[VASP (PBE)] Sn-doped Si(001) with +3.5% applied strain in Cl ambient (Δμ_Cl = −0.45 eV): surface free energy = 0.773 J/m2, avg. surface stress = 0.132 N/m, distance in chemical potential to a phase boundary = 0.42 eV, seg. energy = -0.109 eV